DFT results

Crystal & Case & Method & Remark & Result \\
\hline
amorphous phase of In-Ga-Zn-O with 3:1:1 cation stoichiometry & In atom (neighbours O at 2.10, 2.18, 2.21 and 2.21 Å; nearest metal In at 3.06 Å; 1.88 Å from the defect) with the most spin in its sphere at an O vacancy holding one H (charge 0; as H on metal; the missing O was bonded to 3 In; nearest metals In at 1.9 Å, In at 2.1 Å, In at 2.5 Å, Zn at 2.6 Å and In at 3.6 Å) & r2SCAN meta-GGA & a learned potential made the glass; this form is never the stable one in HSE06 & spin-up minus spin-down s-electron count in the atomic PAW sphere 0.084 electrons; p-projected spin density integrated over the atomic PAW sphere 0.080 electrons; l = 2 spin population in the atom's PAW augmentation sphere 0.005 electrons \\
amorphous Ga-Zn oxide (Ga:Zn = 2:1) & Ga atom (neighbours O at 1.81, 1.83 and 1.84 Å; nearest metal Ga at 2.88 Å; 1.81 Å from the defect) at an O vacancy (charge +1; the missing O was bonded to 2 Ga and 1 Zn; nearest metals Ga at 1.4 Å, Ga at 1.8 Å, Zn at 2.6 Å, Ga at 3.5 Å and Zn at 3.6 Å) & LAK on r²SCAN geometries & a learned potential made the glass; this form is never the stable one in HSE06 & spin-up minus spin-down s-electron count in the atomic PAW sphere 0.047 electrons; p-projected spin density integrated over the atomic PAW sphere 0.073 electrons; l = 2 spin population in the atom's PAW augmentation sphere 0.015 electrons \\
InGaZnO$_4$ in the amorphous state & H atom (neighbours Ga at 1.64 Å (which has 4 O), In at 2.07 Å (5 O); nearest O at 2.49 and 2.49 Å) at an O vacancy holding one H (charge 0; as H on metal; the missing O was bonded to 2 In, 1 Ga and 1 Zn; nearest metals Ga at 2.1 Å, In at 2.2 Å, Zn at 2.3 Å, In at 2.3 Å and Zn at 3.3 Å) & HSE06 on r²SCAN geometries & a learned potential made the glass; the structure isn't a minimum in HSE06; it may ionize in a larger cell; this form is never the stable one in HSE06 & spin-up minus spin-down s-electron count in the atomic PAW sphere 0.007 electrons \\
amorphous phase of In-Ga-Zn-O with 1:1:2 cation stoichiometry & In atom (neighbours O at 2.04, 2.13, 2.15, 2.19 and 2.23 Å; H at 2.19 Å; nearest metal In at 3.06 Å; 2.19 Å from the defect) at interstitial H (charge 0; as H on metal; nearest metals Zn at 1.7 Å, In at 2.2 Å, Zn at 2.4 Å, Zn at 2.6 Å and Zn at 3.2 Å) & HSE06 on r²SCAN geometries & a learned potential made the glass; the structure isn't a minimum in HSE06; this form is never the stable one in HSE06 & spin-up minus spin-down s-electron count in the atomic PAW sphere -0.007 electrons; p-projected spin density integrated over the atomic PAW sphere -0.001 electrons; l = 2 spin population in the atom's PAW augmentation sphere 0.008 electrons \\
amorphous phase of In-Ga-Zn-O with 4:2:3 cation stoichiometry & O atom (neighbours In at 2.19 Å (which has 4 O), In at 2.21 Å (5 O), In at 2.26 Å (6 O), In at 2.35 Å (4 O); 2.92 Å from the defect) at an O vacancy (charge +1; the missing O was bonded to 1 In, 1 Ga and 1 Zn; nearest metals In at 1.5 Å, Zn at 2.1 Å, Zn at 2.8 Å, Ga at 3.2 Å and Ga at 3.4 Å) & LAK on r²SCAN geometries & a learned potential made the glass; this form is never the stable one in HSE06 & spin-up minus spin-down s-electron count in the atomic PAW sphere 0.008 electrons; p-projected spin density integrated over the atomic PAW sphere 0.056 electrons \\
amorphous phase of In-Ga-Zn-O with 1:3:2 cation stoichiometry & In atom (neighbours O at 2.05, 2.14, 2.18, 2.18, 2.25 and 2.51 Å; nearest metal Ga at 2.93 Å; 5.22 Å from the defect) at an O vacancy holding one H (charge 0; as H on metal; the missing O was bonded to 3 Ga; nearest metals Ga at 1.9 Å, Ga at 1.9 Å, Ga at 2.0 Å, Ga at 3.3 Å and Ga at 3.3 Å) & HSE06 on r²SCAN geometries & a learned potential made the glass; it may ionize in a larger cell; this form is never the stable one in HSE06 & spin-up minus spin-down s-electron count in the atomic PAW sphere 0.010 electrons; p-projected spin density integrated over the atomic PAW sphere 0.003 electrons; l = 2 spin population in the atom's PAW augmentation sphere 0.001 electrons \\
amorphous phase of In-Ga-Zn-O with 1:4:1 cation stoichiometry & Zn atom (neighbours O at 1.91, 1.95, 1.95 and 1.99 Å; nearest metal Zn at 2.86 Å; 6.14 Å from the defect) at an O vacancy holding one H (charge 0; as H on metal; the missing O was bonded to 2 Ga; nearest metals Ga at 1.8 Å, Ga at 2.5 Å, Zn at 2.7 Å, Ga at 2.8 Å and Zn at 3.0 Å) & HSE06 on r²SCAN geometries & a learned potential made the glass; this form is never the stable one in HSE06 & spin-up minus spin-down s-electron count in the atomic PAW sphere 0.002 electrons; p-projected spin density integrated over the atomic PAW sphere 0.002 electrons; l = 2 spin population in the atom's PAW augmentation sphere 0.001 electrons \\
amorphous In-Ga-Zn oxide (In:Ga:Zn = 2:1:3) & Zn atom (neighbours O at 1.94, 1.95, 1.97 and 2.06 Å; nearest metal In at 3.06 Å; 2.56 Å from the defect) at an O vacancy holding one H (charge 0; as H on metal; the missing O was bonded to 2 In, 1 Ga and 1 Zn; nearest metals In at 1.7 Å, In at 1.8 Å, Ga at 2.5 Å, Zn at 2.6 Å and Zn at 3.2 Å) & HSE06 on r²SCAN geometries & a learned potential made the glass; this form is never the stable one in HSE06 & spin-up minus spin-down s-electron count in the atomic PAW sphere -0.002 electrons; p-projected spin density integrated over the atomic PAW sphere -0.002 electrons; l = 2 spin population in the atom's PAW augmentation sphere 0.003 electrons \\
Ga$_2$O$_3$ in the amorphous state & Ga atom (neighbours O at 1.91, 1.91, 1.93, 1.94 and 2.21 Å; nearest metal Ga at 2.96 Å; 3.76 Å from the defect) at an O vacancy (charge +1; the missing O was bonded to 3 Ga; nearest metals Ga at 1.6 Å, Ga at 1.9 Å, Ga at 2.3 Å, Ga at 3.0 Å and Ga at 3.7 Å) & HSE06 on r²SCAN geometries & a learned potential made the glass; this form is never the stable one in HSE06 & spin-up minus spin-down s-electron count in the atomic PAW sphere 0.003 electrons; p-projected spin density integrated over the atomic PAW sphere 0.003 electrons; l = 2 spin population in the atom's PAW augmentation sphere 0.001 electrons \\
amorphous phase of In-Ga-Zn-O with 4:1:1 cation stoichiometry & In atom (neighbours O at 2.04, 2.08, 2.09 and 2.09 Å; H at 2.21 Å; nearest metal Zn at 3.12 Å; 2.21 Å from the defect) at interstitial H (charge 0; as H on metal; nearest metals Zn at 2.0 Å, In at 2.2 Å, Zn at 2.6 Å, In at 2.8 Å and In at 3.1 Å) & HSE06 on r²SCAN geometries & a learned potential made the glass; the structure isn't a minimum in HSE06; this form is never the stable one in HSE06 & spin-up minus spin-down s-electron count in the atomic PAW sphere -0.011 electrons; p-projected spin density integrated over the atomic PAW sphere -0.002 electrons; l = 2 spin population in the atom's PAW augmentation sphere 0.014 electrons \\
a-GaZnO (Ga:Zn = 5:1) & Zn atom (neighbours O at 1.93, 1.96, 2.02 and 2.24 Å; nearest metal Ga at 2.89 Å; 4.42 Å from the defect) at an O vacancy holding one H (charge 0; as H on metal; the missing O was bonded to 3 Ga; nearest metals Ga at 1.9 Å, Ga at 1.9 Å, Ga at 2.0 Å, Ga at 3.6 Å and Zn at 3.7 Å) & r2SCAN meta-GGA & a learned potential made the glass; this form is never the stable one in HSE06 & spin-up minus spin-down s-electron count in the atomic PAW sphere 0.004 electrons; p-projected spin density integrated over the atomic PAW sphere 0.002 electrons; l = 2 spin population in the atom's PAW augmentation sphere 0.002 electrons \\
a-InZnO (In:Zn = 1:5) & Zn atom (neighbours O at 1.91, 2.00 and 2.03 Å; nearest metal Zn at 2.79 Å; 2.1 Å from the defect) at an O vacancy (charge +1; the missing O was bonded to 4 Zn; nearest metals Zn at 1.8 Å, Zn at 2.1 Å, Zn at 2.3 Å, Zn at 2.6 Å and Zn at 3.6 Å) & r2SCAN meta-GGA & a learned potential made the glass; it may ionize in a larger cell; this form is never the stable one in HSE06 & spin-up minus spin-down s-electron count in the atomic PAW sphere 0.005 electrons; p-projected spin density integrated over the atomic PAW sphere 0.012 electrons; l = 2 spin population in the atom's PAW augmentation sphere 0.018 electrons \\
amorphous phase of In-Ga-Zn-O with 2:3:1 cation stoichiometry & O atom (neighbours Ga at 2.01 Å (which has 5 O), Ga at 2.02 Å (5 O), In at 2.10 Å (4 O), In at 2.25 Å (5 O); 3.41 Å from the defect) at an O vacancy (charge +1; the missing O was bonded to 1 In, 1 Ga and 1 Zn; nearest metals Ga at 1.7 Å, Zn at 2.0 Å, In at 2.1 Å, In at 3.2 Å and Zn at 3.5 Å) & LAK on r²SCAN geometries & a learned potential made the glass; this form is never the stable one in HSE06 & spin-up minus spin-down s-electron count in the atomic PAW sphere 0.005 electrons; p-projected spin density integrated over the atomic PAW sphere 0.051 electrons \\
amorphous In-Ga-Zn oxide (In:Ga:Zn = 5:1:3) & In atom (neighbours O at 2.08, 2.09, 2.15 and 2.32 Å; nearest metal Zn at 3.01 Å; 2.03 Å from the defect) with the most spin in its sphere at an O vacancy (charge +1; the missing O was bonded to 4 In; nearest metals In at 2.0 Å, In at 2.4 Å, In at 2.6 Å, In at 2.6 Å and Zn at 3.3 Å) & r2SCAN meta-GGA & a learned potential made the glass; it may ionize in a larger cell & spin-up minus spin-down s-electron count in the atomic PAW sphere 0.115 electrons; p-projected spin density integrated over the atomic PAW sphere 0.072 electrons; l = 2 spin population in the atom's PAW augmentation sphere 0.006 electrons \\
a-InZnO (In:Zn = 1:3) & In atom (neighbours O at 2.12, 2.12, 2.16, 2.25, 2.36 and 2.41 Å; nearest metal In at 3.33 Å; 2.87 Å from the defect) at interstitial H (charge 0; as H on metal; nearest metals Zn at 1.7 Å, Zn at 1.8 Å, Zn at 2.8 Å, Zn at 2.9 Å and In at 2.9 Å) & r2SCAN meta-GGA & a learned potential made the glass; the structure isn't a minimum in HSE06; this form is never the stable one in HSE06 & spin-up minus spin-down s-electron count in the atomic PAW sphere -0.001 electrons; p-projected spin density integrated over the atomic PAW sphere -0.002 electrons; l = 2 spin population in the atom's PAW augmentation sphere 0.000 electrons \\
amorphous phase of In-Ga-Zn-O with 3:1:2 cation stoichiometry & O atom (neighbours Zn at 1.95 Å (which has 4 O), Zn at 2.00 Å (4 O), In at 2.14 Å (3 O), In at 2.25 Å (6 O); 3.32 Å from the defect) at an O vacancy (charge +1; the missing O was bonded to 1 In, 1 Ga and 2 Zn; nearest metals In at 1.8 Å, Zn at 2.2 Å, Zn at 2.6 Å, Ga at 3.0 Å and Ga at 3.6 Å) & HSE06 on r²SCAN geometries & a learned potential made the glass; this form is never the stable one in HSE06 & spin-up minus spin-down s-electron count in the atomic PAW sphere 0.006 electrons; p-projected spin density integrated over the atomic PAW sphere 0.051 electrons \\
amorphous In-Zn oxide (In:Zn = 1:1) & Zn atom (neighbours O at 1.94, 1.99, 2.07 and 2.21 Å; H at 1.78 Å; nearest metal In at 3.05 Å; 1.78 Å from the defect) at interstitial H (charge 0; as H on metal; nearest metals Zn at 1.7 Å, Zn at 1.8 Å, In at 2.4 Å, Zn at 3.2 Å and In at 3.3 Å) & LAK on r²SCAN geometries & a learned potential made the glass; the structure isn't a minimum in HSE06; this form is never the stable one in HSE06 & spin-up minus spin-down s-electron count in the atomic PAW sphere -0.009 electrons; p-projected spin density integrated over the atomic PAW sphere 0.005 electrons; l = 2 spin population in the atom's PAW augmentation sphere 0.062 electrons \\
a-InGaO (In:Ga = 1:2) & In atom (neighbours O at 2.02, 2.08, 2.15, 2.16 and 2.24 Å; nearest metal Ga at 3.35 Å; 3.83 Å from the defect) at an O vacancy (charge +1; the missing O was bonded to 1 In and 2 Ga; nearest metals Ga at 1.5 Å, Ga at 2.1 Å, In at 2.2 Å, Ga at 3.4 Å and Ga at 3.4 Å) & r2SCAN meta-GGA & a learned potential made the glass; this form is never the stable one in HSE06 & spin-up minus spin-down s-electron count in the atomic PAW sphere 0.000 electrons; p-projected spin density integrated over the atomic PAW sphere -0.001 electrons; l = 2 spin population in the atom's PAW augmentation sphere 0.000 electrons \\
amorphous In-Zn oxide (In:Zn = 1:2) & In atom (neighbours O at 2.10, 2.16, 2.19, 2.20 and 2.23 Å; nearest metal Zn at 2.95 Å; 2.63 Å from the defect) at an O vacancy holding one H (charge 0; as H on metal; the missing O was bonded to 1 In and 3 Zn; nearest metals In at 1.9 Å, Zn at 1.9 Å, In at 2.4 Å, In at 2.6 Å and Zn at 3.2 Å) & HSE06 on r²SCAN geometries & a learned potential made the glass; it may ionize in a larger cell; this form is never the stable one in HSE06 & spin-up minus spin-down s-electron count in the atomic PAW sphere 0.002 electrons; p-projected spin density integrated over the atomic PAW sphere 0.001 electrons; l = 2 spin population in the atom's PAW augmentation sphere 0.001 electrons \\
a-InZnO (In:Zn = 5:1) & In atom (neighbours O at 2.14, 2.17, 2.30 and 2.33 Å; nearest metal Zn at 2.86 Å; 2.98 Å from the defect) with the most spin in its sphere at an O vacancy (charge +1; the missing O was bonded to 3 In; nearest metals In at 2.3 Å, In at 2.4 Å, In at 2.8 Å, In at 3.0 Å and In at 3.2 Å) & LAK on r²SCAN geometries & a learned potential made the glass; it may ionize in a larger cell; this form is never the stable one in HSE06 & spin-up minus spin-down s-electron count in the atomic PAW sphere 0.145 electrons; p-projected spin density integrated over the atomic PAW sphere 0.067 electrons; l = 2 spin population in the atom's PAW augmentation sphere 0.000 electrons \\
amorphous In-Ga-Zn oxide (In:Ga:Zn = 5:1:6) & In atom (neighbours O at 2.05, 2.07, 2.14 and 2.53 Å; nearest metal Ga at 2.83 Å; 1.96 Å from the defect) with the most spin in its sphere at an O vacancy (charge +1; the missing O was bonded to 2 In and 1 Ga; nearest metals Ga at 1.6 Å, In at 2.0 Å, Zn at 3.2 Å, Zn at 3.3 Å and In at 3.3 Å) & LAK on r²SCAN geometries & a learned potential made the glass; this form is never the stable one in HSE06 & spin-up minus spin-down s-electron count in the atomic PAW sphere 0.051 electrons; p-projected spin density integrated over the atomic PAW sphere 0.089 electrons; l = 2 spin population in the atom's PAW augmentation sphere 0.009 electrons \\
amorphous Ga-Zn oxide (Ga:Zn = 1:1) & Zn atom (neighbours O at 1.86, 1.92 and 1.96 Å; H at 1.77 Å; nearest metal Zn at 3.06 Å; 1.77 Å from the defect) at interstitial H (charge 0; as H on metal; nearest metals Zn at 1.8 Å, Zn at 1.9 Å, Zn at 3.0 Å, Ga at 3.2 Å and Zn at 3.3 Å) & r2SCAN meta-GGA & a learned potential made the glass; the structure isn't a minimum in HSE06; this form is never the stable one in HSE06 & spin-up minus spin-down s-electron count in the atomic PAW sphere -0.008 electrons; p-projected spin density integrated over the atomic PAW sphere 0.019 electrons; l = 2 spin population in the atom's PAW augmentation sphere 0.064 electrons \\
amorphous phase of In-Ga-Zn-O with 1:1:4 cation stoichiometry & Zn atom (neighbours O at 1.90, 1.97, 2.05 and 2.06 Å; H at 1.78 Å; nearest metal Zn at 2.96 Å; 1.78 Å from the defect) at interstitial H (charge 0; as H on metal; nearest metals Zn at 1.8 Å, Zn at 1.8 Å, Ga at 3.1 Å, In at 3.1 Å and Zn at 3.2 Å) & r2SCAN meta-GGA & a learned potential made the glass; the structure isn't a minimum in HSE06; this form is never the stable one in HSE06 & spin-up minus spin-down s-electron count in the atomic PAW sphere -0.012 electrons; p-projected spin density integrated over the atomic PAW sphere 0.001 electrons; l = 2 spin population in the atom's PAW augmentation sphere 0.075 electrons \\
amorphous phase of In-Ga-Zn-O with 3:2:1 cation stoichiometry & O atom (neighbours Ga at 1.86 Å (which has 3 O), Zn at 1.98 Å (4 O), In at 2.21 Å (6 O), In at 2.23 Å (6 O); 3.27 Å from the defect) at an O vacancy (charge +1; the missing O was bonded to 3 In and 1 Ga; nearest metals Ga at 1.8 Å, In at 2.3 Å, In at 2.6 Å, In at 2.7 Å and In at 3.7 Å) & LAK on r²SCAN geometries & a learned potential made the glass; this form is never the stable one in HSE06 & spin-up minus spin-down s-electron count in the atomic PAW sphere 0.004 electrons; p-projected spin density integrated over the atomic PAW sphere 0.038 electrons \\